Computed values

We ran learned potential, on a structure that it relaxed and DFT didn't on Zr$_{2}$AlSi(0 0 1) (Amm2) and found that its adsorption energy of CO by a learned potential, on a structure that it relaxed and DFT didn't is -1.64 eV.
When Ca$_{4}$AuZn$_{3}$(0 0 1) (Pmm2) is calculated with r²SCAN (remark: on the first side of (001), next to Ca and Zn), the barrier to splitting adsorbed N2 in r2SCAN is 1.07 eV, the barrier to splitting gaseous N2 in r2SCAN is 0.48 eV, the energy of N2's fragments side by side in r2SCAN is -1.77 eV and the transition-state energy for splitting N2 in r2SCAN is 0.479 eV.
We ran rev-vdW-DF2 on La$_{3}$Zn$_{11}$ (Immm) and found that its density is 7.00 g/cm³, its energy above competing phases is 6 meV/atom and its states at Fermi level is 0.56 per eV per atom.
We ran r²SCAN on Tb$_{16}$ZnP$_{15}$ (Im$\bar{3}$m) (remark: 4f moments left out; the magnetic order is undecided) and found that its largest atomic moment is 0.30 μB, its magnetisation is 0.03 T and its size of the spin polarisation at Fermi level is 24 %.
When Ce2Ni3Ru3B4 (P6/mmm) is calculated with r²SCAN, the net magnetic moment is 0.15 μB per atom.
When Li7NbP4 (P-43m) is calculated with HSE, the formation energy is -0.79 eV per atom.
When the (30-1) surface of Mg8Al (C2/m) is calculated with r²SCAN+rVV10, the work function is 3.67 eV.
When Bi$_{3}$InSi$_{6}$O$_{18}$ (P3) is calculated with r²SCAN, the electronic permittivity by r2SCAN is 3.41.
When Zr$_{3}$TiO$_{8}$(0 0 1) (I$\bar{4}$2m) is calculated with RPBE, the adsorption energy of H by RPBE is 0.69 eV.
We ran r²SCAN on NdNiRu(0 1 1) (Imma) and found that its work function is 2.69 eV.
When Mg$_{2}$HfZr$_{2}$ (I4/mmm) is calculated with r²SCAN, the theoretical band gap is 0.00 eV.
We ran GW (G0W0@r²SCAN) on tetrafluoroammonium tetrafluoroborate (Pbcm) and found that its theoretical band gap is 10.84 eV.
When ZnTi$_{3}$N$_{2}$(10$\bar{1}$2) (P6$_{3}$/mmc) is calculated with r²SCAN, the work function is 3.42 eV.
When Cu2CdGeSeS3 (Cm) is calculated with r²SCAN, the density is 4.92 g/cm³, the energy above competing phases is 14 meV/atom and the cohesive energy is 3.51 eV/atom.
We ran r²SCAN on HfTiN(0001) (P$\bar{3}$m1) and found that its work function is 4.60 eV.
When In36OsTe17Se18 (Cm) is calculated with r²SCAN+rVV10, the net magnetic moment is 0.00 μB per atom.